Computed values

dinickel silicide (Pnma), off-stoichiometric, +0.2 at.% Ni by RPBE + dilute-defect thermodynamics (remark: the same calculation in r2SCAN missed its lab check on diffusion in compounds) → c-axis effective activation energy for diffusion mediated by Ni vacancies at 300 °C, E_f + Em 2.04 eV, effective activation energy for diffusion along c via the Si antisite-vacancy pair at 300 °C (formation + migration) 5.12 eV, Q_eff (Ni interstitial, ∥ c, 300 °C), formation plus migration 3.01 eV, Q_eff (Si interstitial, ∥ c, 300 °C), formation plus migration 5.16 eV